First-principles data

| crystal | case | theory | remark | result |
|---|---|---|---|---|
| amorphous Al₂O₃ surface with an OH density of 7.2 nm⁻² | reaction MoCl5 → MoCl4* + Cl* at a full inhibitor layer of ethanol (bound by EtOH + OH* → C2H5O* + H2O; 5.4 per nm²), less one molecule per cell,, 1.11 nm² cell | optB88-vdW//r2SCAN+rVV10 | not checked against measurements; from a constrained structure, not a true saddle; one patch of a glass that a learned potential made; the slab has a lower form; the true top may be higher | saddle-point energy relative to the isolated reactants 0.99 eV; barrier height measured from the adsorbed state 2.08 eV; TS energy on the inhibited surface relative to that on the uninhibited surface, each at its best site 2.57 eV |
| gas-phase reaction [ZnPh2]2 → 2 ZnPh2 | - | a collision-limit estimate on ωB97M(2)//PBE0-D3(BJ) | not checked against measurements; the dimer is a loose pair | common logarithm of an upper bound on the high-pressure-limit rate constant in s⁻¹ at 200 °C 12.6 |
| reaction MoCl₅(g) + 13/4 SiH₃N(CH₃)₂(g) → MoSi₂(s) + 5/4 SiCl₄(g) + 13/4 CH₃NCH₂(g) + 13/2 H₂(g) | - | RPBE//rev-vdW-DF2 | this method missed its lab check, putting depositions too far uphill | reaction energy (electronic) -0.49 eV; reaction free energy ΔG(T = 200 °C, p_i = 1 bar for each gas) -4.90 eV; reaction free energy ΔG(T = 300 °C, p_i = 1 bar for each gas) -5.66 eV; reaction free energy ΔG(T = 400 °C, p_i = 1 bar for each gas) -6.43 eV |
| amorphous mixed oxide of indium, gallium and zinc in the atomic proportions 10:1:1 | Zn atom (neighbours O at 1.91, 1.96, 2.02 and 2.08 Å; nearest metal In at 3.06 Å; 2.66 Å from the defect) at interstitial H (charge +1; as a hydroxyl; nearest metals In at 2.5 Å, In at 2.7 Å, Zn at 2.7 Å, In at 2.9 Å and In at 3.1 Å) | LAK on r2SCAN geometries | such values missed their lab check; a learned potential made the glass | zinc-67 quadrupolar coupling C_Q 36.8 MHz; quadrupole asymmetry parameter η 0.65 |